| compound | symmetry | system | theory | remark | result | observed |
|---|---|---|---|---|---|---|
| Hg3Pb2S2Te3 | Cm | - | BEEF-vdW | - | hole effective mass (harmonic mean over directions) 0.574 m_e | - |
| Ba2Sb2O7 | C2/m | - | r²SCAN | doubtful | hole effective mass (harmonic mean over directions) 1.917 m_e | - |
| Cl4H2Sn2 | P21/c, monoclinic | at p = 1 GPa | rVV10 | - | hole effective mass (harmonic mean over directions) 1.474 m_e | - |
| Pb4SSe2Te | I-42m, tetragonal | - | r²SCAN | doubtful | hole effective mass (harmonic mean over directions) 0.574 m_e | - |
| MnTiF6 | P-1 | -1% biaxial strain in the (010) plane | HSE12s | doubtful | hole effective mass (harmonic mean over directions) 1.839 m_e | - |
| thiourea (CH4N2S) phase VI | - | at p = 3 GPa | rVV10 | - | hole effective mass (harmonic mean over directions) 1.661 m_e | - |
| AgCNS | C2/c, monoclinic | - | GGA-PBEsol | doubtful: it relaxed to a cell whose proportions differ from the given one's by over 8% | hole effective mass (harmonic mean over directions) 1.055 m_e | - |
| Ba3O9Y4 | R3, rhombohedral | - | r²SCAN | - | hole effective mass (harmonic mean over directions) 1.234 m_e | - |
| PbCdSe2 | Pmc21 | - | GLLB-SC | - | hole effective mass (harmonic mean over directions) 0.663 m_e | - |
| indium monosulfide (InS) | Pnnm, orthorhombic | uniaxial strain ∥ [100]: -3% | r²SCAN | - | hole effective mass (harmonic mean over directions) 0.475 m_e; energy difference ΔE with respect to the unstrained lattice 0.975 meV per atom; uniaxial stress (tension positive) -0.381 GPa | - |
| Cu2Se3Si | Cmc21, orthorhombic | - | SCAN | - | hole effective mass (harmonic mean over directions) 0.666 m_e | - |
| neon (Ne) | Fm-3m, cubic | - | HSE06+D3 | doubtful: two programs disagree under rVV10 | hole effective mass (harmonic mean over directions) 5.587 m_e | - |
| CaCl5Ti | C2/c, monoclinic | - | vdW-DF2 | doubtful | hole effective mass (harmonic mean over directions) 3.712 m_e | - |
| CaFeN2Sr | C2/m, monoclinic | uniaxial strain ∥ [100]: -2.25% | r²SCAN | - | hole effective mass (harmonic mean over directions) 2.074 m_e; highest spin magnetic moment among all atomic sites 2.823 μB; energy difference ΔE with respect to the unstrained lattice 1.142 meV per atom; uniaxial stress (tension positive) -0.744 GPa | - |
| cinnabar-type mercury selenide | - | at p = 0.5 GPa | r2SCAN+D3(BJ) | - | hole effective mass (harmonic mean over directions) 1.827 m_e | HgSe (zinc blende, F-43m) at ambient pressure: hole mass 0.78 m_e (single value) |
| MgHg2Be2Te5 | I-4m2 | - | revTPSS | - | hole effective mass (harmonic mean over directions) 0.230 m_e | - |
| CdI2-type hafnium diselenide | - | uniaxial strain ∥ [1-100]: +3% | r2SCAN+D3(BJ) | - | hole effective mass (harmonic mean over directions) 0.557 m_e; energy difference ΔE with respect to the unstrained lattice 8.056 meV per atom; uniaxial stress (tension positive) 3.453 GPa | - |
| Sn5SiN8 | R-3m | on the lattice of Sn5GeN8 | AM05 | doubtful: the gap is so narrow that the bands may be inverted | hole effective mass (harmonic mean over directions) 0.792 m_e | - |
| CsHSi | P21/m, monoclinic | - | GGA-PBEsol | - | hole effective mass (harmonic mean over directions) 0.791 m_e; modulus of rigidity (Hill average) 6.98 GPa; E_VRH 18.06 GPa; isotropic Poisson ratio (VRH) 0.295; polycrystalline longitudinal sound velocity 2.613 km/s | - |
| C20H10F8O4 | P-1, triclinic | - | r2SCAN+D3(BJ) | - | hole effective mass (harmonic mean over directions) 2.963 m_e | - |
| MoO3-II | P21/m | - | DFT-LDA | doubtful | hole effective mass (harmonic mean over directions) 1.712 m_e | - |
| AsNO | Cc | - | GLLB-SC | doubtful | hole effective mass (harmonic mean over directions) 2.429 m_e | - |
| C9H8BrNS | P-1, triclinic | - | rVV10 | - | hole effective mass (harmonic mean over directions) 2.824 m_e | - |
| BaZrN2 | I-42d | - | GGA-PBEsol | - | hole effective mass (harmonic mean over directions) 0.886 m_e; modulus of rigidity (Hill average) 27.83 GPa; E_VRH 75.31 GPa; elastic stiffness coefficient c11 182.6 GPa; elastic stiffness coefficient c12 67.78 GPa | - |
| C2H7ClN4O4Te | P-1, triclinic | - | rVV10 | doubtful | hole effective mass (harmonic mean over directions) 7.654 m_e | - |
| SnMg5Se4Te2 | P3m1 | - | GGA-PBEsol | - | hole effective mass (harmonic mean over directions) 1.603 m_e | - |
| cesium calcium iodide (CsCaI3) | Cmcm, orthorhombic | - | r²SCAN | - | hole effective mass (harmonic mean over directions) 1.026 m_e | - |
| C2I4O2Pt2 | C2/c | +1.6% biaxial strain in the (010) plane | rVV10 | doubtful | hole effective mass (harmonic mean over directions) 2.017 m_e | - |
| Sn3Ge3Cl16 | P1 | - | DFT-LDA | - | hole effective mass (harmonic mean over directions) 1.485 m_e | - |
| AgIn4I5 | R-3m | - | r²SCAN | - | hole effective mass (harmonic mean over directions) 0.327 m_e; modulus of rigidity (Hill average) 3.58 GPa; E_VRH 10.11 GPa; elastic stiffness coefficient c11 20.66 GPa; elastic stiffness coefficient c12 17.80 GPa | - |
| BrCl2I | P-1, triclinic | - | r2SCAN+D4 | - | hole effective mass (harmonic mean over directions) 2.186 m_e | - |
| AgK5O2Se | P4/mmm, tetragonal | with the lattice vectors of K5AgO2Po | mBJ | doubtful | hole effective mass (harmonic mean over directions) 3.711 m_e | - |